Simulation summary

Within PBEsol, the band of the O-H stretch of hydrogen-bonded OH bonded to two Hf (one mode per cell) at the reacting site after the step OH* + EtSH → SEt* + H2O on HfO2(-111) (monoclinic, hydroxylated, terminal OH 2.3/nm², bridging OH 2.3/nm²) (cell area 1.3 nm²) (remark: not checked against measurements; the product may have lower forms) is found to have an out-of-plane IR intensity per cell of 25 km/mol.

Within PBEsol, the band of the O-H stretch of weakly hydrogen-bonded OH bonded to Si (2 modes per cell) at the reacting site before the step O-H* + SiPh(OMe)3 → O-SiPh(OMe)2* + MeOH on α-cristobalite SiO2(101) with 4.9 single silanols per nm² (1.6 nm² cell) (remark: not checked against measurements) is found to have an out-of-plane IR intensity per cell of 29 km/mol.

Within r2SCAN+rVV10, the band of the O-H stretch of weakly hydrogen-bonded OH bonded to two Al (one mode per cell) at the reacting site after the step O-H* + HfI4 → O-HfI3* + HI on hydroxylated α-Al2O3(0001), with 15.3 bridging OH per nm² (1.4 nm² cell) (remark: not checked against measurements; the product may have lower forms) is found to have an out-of-plane IR intensity per cell of 44 km/mol.

The band of the antisymmetric C-H stretch of CH3 bonded to N (mixed with the symmetric C-H stretch of CH3 bonded to C; the lower in wavenumber of 2 such; 2 modes per cell) at the reacting site after the step Hf(NEtMe)4 → Hf(NEtMe)3* + NEtMe* on bare (0001) facet of β-phase Si3N4 (cell area 1.5 nm²) was studied in PBEsol (remark: not checked against measurements; the product may have lower forms; rough, from few k-points), where its IR intensity per cell summed over both in-plane directions equals 81 km/mol.

The band of the symmetric As-H stretch of AsH2 bonded to Ge (one mode per cell) at the reacting site after the step AsH3(g) → AsH2* + H* (at the two atoms of one dimer (bare Ge and bare Ge)) on otherwise H-covered Si(001)-2×1 (2.4 nm² cell) was studied in rev-vdW-DF2 (remark: not checked against measurements; the product may have lower forms), where its out-of-plane IR intensity per cell equals 0.0 km/mol.